tetragonal molybdenum disilicide in I4/mmm, no. 139 (at stoichiometry) was studied in PBEsol + transition-state theory with r²SCAN vibrations (remark: the same calculation in r2SCAN missed its lab check on diffusion in compounds; may not be converged with the cell's size; a lower path may exist), where its Ea(Mo, ⊥ c, 300 °C) for net transport, non-tracer equals 6.73 eV, its base-10 logarithm of the in-plane (basal) diffusion coefficient of Mo for net transport rather than tracer motion, in cm²/s, at 100 °C equals -89.8, its base-10 logarithm of the in-plane (basal) diffusion coefficient of Mo for net transport rather than tracer motion, in cm²/s, at 300 °C equals -58.1 and its base-10 logarithm of the in-plane (basal) diffusion coefficient of Mo for net transport rather than tracer motion, in cm²/s, at 400 °C equals -49.3.